| Formula | Space group | Case | Theory | Remark | Result |
|---|---|---|---|---|---|
| Sr2Cr3O3S2 | Pbam, orthorhombic | - | PBEsol+DMFT | - | largest lasting moment of a d shell in the paramagnet 3.831 μB; largest instantaneous moment of a d shell 3.903 μB |
| MgMnSe2 | P-4m2, tetragonal | - | PBEsol+DMFT | - | largest lasting moment of a d shell in the paramagnet 4.805 μB; largest instantaneous moment of a d shell 4.825 μB |
| CoNi5 | Cmmm | - | PBEsol+DMFT | - | largest lasting moment of a d shell in the paramagnet 1.321 μB; largest instantaneous moment of a d shell 1.764 μB; mass enhancement of the quasiparticles 2.567 |
| Ta2RuPt | Cmmm | +0.8% uniaxial strain along [001] | PBEsol+DMFT | - | largest lasting moment of a d shell in the paramagnet 0.000 μB; largest instantaneous moment of a d shell 1.487 μB; mass enhancement of the quasiparticles 1.026 |
| Pd4PtSe | C2/m, monoclinic | - | PBEsol+DMFT | - | largest lasting moment of a d shell in the paramagnet 0.049 μB; largest instantaneous moment of a d shell 0.725 μB; mass enhancement of the quasiparticles 1.064 |
| TiNbSi2As2 | P4mm, tetragonal | - | PBEsol+DMFT | - | largest lasting moment of a d shell in the paramagnet 0.097 μB; largest instantaneous moment of a d shell 1.710 μB; mass enhancement of the quasiparticles 1.071 |
| AuRhO2 | P63/mmc | - | PBEsol+DMFT | - | largest lasting moment of a d shell in the paramagnet 0.000 μB; largest instantaneous moment of a d shell 1.009 μB |
| CoCu5 | P2/m, monoclinic | on the lattice of AlCu5 | PBEsol+DMFT | - | largest lasting moment of a d shell in the paramagnet 1.310 μB; largest instantaneous moment of a d shell 1.721 μB; mass enhancement of the quasiparticles 3.887 |
| Ir3Rh | I4/mmm, tetragonal | - | PBEsol+DMFT | - | largest lasting moment of a d shell in the paramagnet 0.083 μB; largest instantaneous moment of a d shell 1.282 μB; mass enhancement of the quasiparticles 1.047 |
| Ru2Co3Ga | Cmmm | - | PBEsol+DMFT | - | largest lasting moment of a d shell in the paramagnet 0.598 μB; largest instantaneous moment of a d shell 1.577 μB; mass enhancement of the quasiparticles 1.804 |
| SrCu2O3 | Cmmm, orthorhombic | +3% uniaxial strain along [001], other dimensions held | PBEsol+DMFT | - | largest lasting moment of a d shell in the paramagnet 0.796 μB; largest instantaneous moment of a d shell 0.921 μB |
| Hf4NbC5 | I4/m, tetragonal | - | PBEsol+DMFT | - | largest lasting moment of a d shell in the paramagnet 0.051 μB; largest instantaneous moment of a d shell 1.637 μB; mass enhancement of the quasiparticles 1.014 |
| Y3CoAlS7 | P6_3, hexagonal | - | PBEsol+DMFT | - | largest lasting moment of a d shell in the paramagnet 0.852 μB; largest instantaneous moment of a d shell 1.493 μB; mass enhancement of the quasiparticles 2.096 |
| Sr2FeNbO6 | C2/m, monoclinic | - | PBEsol+DMFT | not the ground state | largest lasting moment of a d shell in the paramagnet 4.675 μB; largest instantaneous moment of a d shell 4.706 μB |
| Fe5Co2 | C2/m, monoclinic | +3% uniaxial strain along [010] | PBEsol+DMFT | - | largest lasting moment of a d shell in the paramagnet 1.985 μB; largest instantaneous moment of a d shell 2.448 μB |
| FeCo3Ni | Pmm2, orthorhombic | - | PBEsol+DMFT | not the ground state | largest lasting moment of a d shell in the paramagnet 1.458 μB; largest instantaneous moment of a d shell 2.238 μB; mass enhancement of the quasiparticles 2.272 |
| MnPd2Al | P4/mmm, tetragonal | - | PBEsol+DMFT | not the ground state | largest lasting moment of a d shell in the paramagnet 3.808 μB; largest instantaneous moment of a d shell 3.905 μB |
| Ru5Pt4 | I4/mmm, tetragonal | +1% uniaxial strain along [110] | PBEsol+DMFT | - | largest lasting moment of a d shell in the paramagnet 0.158 μB; largest instantaneous moment of a d shell 1.597 μB; mass enhancement of the quasiparticles 1.174 |
| FeIr4In3 | P4/mmm, tetragonal | - | PBEsol+DMFT | - | largest lasting moment of a d shell in the paramagnet 2.901 μB; largest instantaneous moment of a d shell 3.040 μB |
| MnFe2PtNi2 | P4mm | - | PBEsol+DMFT | - | largest lasting moment of a d shell in the paramagnet 3.369 μB; largest instantaneous moment of a d shell 3.566 μB |
| Zr6NiGa2 | P-62m, hexagonal | - | PBEsol+DMFT | - | largest lasting moment of a d shell in the paramagnet 0.014 μB; largest instantaneous moment of a d shell 1.067 μB; mass enhancement of the quasiparticles 1.012 |
| CaNiSi2 | P63/mmc | - | PBEsol+DMFT | - | largest lasting moment of a d shell in the paramagnet 0.018 μB; largest instantaneous moment of a d shell 0.934 μB; mass enhancement of the quasiparticles 1.041 |
| CoTeBr | P3m1, trigonal | - | PBEsol+DMFT | - | largest lasting moment of a d shell in the paramagnet 0.000 μB; largest instantaneous moment of a d shell 1.359 μB |
| Co2Pt2NiAl | C2/m, monoclinic | +3% uniaxial strain along [001] | PBEsol+DMFT | - | largest lasting moment of a d shell in the paramagnet 1.076 μB; largest instantaneous moment of a d shell 1.681 μB; mass enhancement of the quasiparticles 2.511 |
| AgFe2SbTe4 | Aem2 | -2.4% biaxial strain in the (001) plane | PBEsol+DMFT | - | largest lasting moment of a d shell in the paramagnet 2.567 μB; largest instantaneous moment of a d shell 2.731 μB |
| TiW5 | C2/m | - | PBEsol+DMFT | - | largest lasting moment of a d shell in the paramagnet 0.077 μB; largest instantaneous moment of a d shell 1.587 μB; mass enhancement of the quasiparticles 1.029 |
| Ti2CoPd2Si4 | P-3m1, trigonal | +1.6% uniaxial strain along [11-20], other dimensions held | PBEsol+DMFT | - | largest lasting moment of a d shell in the paramagnet 0.214 μB; largest instantaneous moment of a d shell 1.629 μB; mass enhancement of the quasiparticles 1.160 |
| Ta2FeSi2 | P4/mbm, tetragonal | at 6 GPa | PBEsol+DMFT | - | largest lasting moment of a d shell in the paramagnet 0.042 μB; largest instantaneous moment of a d shell 1.678 μB; mass enhancement of the quasiparticles 1.096 |
| ScFe5 | P6/mmm | +3% shear strain between [1-100] and [11-20] | PBEsol+DMFT | - | largest lasting moment of a d shell in the paramagnet 1.584 μB; largest instantaneous moment of a d shell 2.260 μB; mass enhancement of the quasiparticles 3.612 |
| MnPd4CuGa2 | P4/mmm, tetragonal | at 3 GPa | PBEsol+DMFT | - | largest lasting moment of a d shell in the paramagnet 3.872 μB; largest instantaneous moment of a d shell 3.973 μB |
| Zr15Ru | Pm-3m | - | PBEsol+DMFT | - | largest lasting moment of a d shell in the paramagnet 0.037 μB; largest instantaneous moment of a d shell 1.491 μB; mass enhancement of the quasiparticles 1.003 |
| Fe2CoNiGe8 | Immm, orthorhombic | +1.6% biaxial strain in the (010) plane, other dimensions held | PBEsol+DMFT | - | largest lasting moment of a d shell in the paramagnet 0.528 μB; largest instantaneous moment of a d shell 1.713 μB; mass enhancement of the quasiparticles 1.681 |